Computed values

- ordered MgCl₀.₅Br₁.₅ in P2/m: PBE+D3(BJ) (remark: doubtful) hole mass (harmonic mean over directions) 1.596 m_e
- SnSi5C6 in Cm: DFT (PBEsol) shear modulus (Hill average) 159.0 GPa, Young's modulus (Hill average) 378.6 GPa, Poisson's ratio (Hill average) 0.190, Vickers hardness (empirical estimate) 24.01 GPa
- B1 MgO, (110) surface, 13.4 Å film: DFT (PBE) ionization potential 4.6 eV [measured: MgO (Fm-3m): ionisation energy 9.1 eV (UPS)]
- SiTe₂ in P3̄m1, freestanding sheet, 3 layers: PBE+D3(BJ) density of states within about 0.2 eV of the Fermi level 0.472 states/eV per atom